First-principles data

compound	symmetry	system	method	volume [Å³ per atom]
stannic sulfide (SnS2)	R-3m, #166	under biaxial strain of +0.8% in the (0001) plane	PET-MAD-S 1.6+D3(BJ) (machine-learned potential)	23